Computed values

| Formula | Symmetry | Theory | EFG V_zz (Zn) [×10²¹ V/m²] | Asymmetry parameter of the electric field gradient at Zn | Magnitude of C_Q(Zn) [MHz] | Highest Zn NQR frequency [MHz] |
|---|---|---|---|---|---|---|
| Sc3Zn2Si3 | Cmcm, orthorhombic | r2SCAN meta-GGA | 1.97 | 0.97 | 5.82 | 1.55 |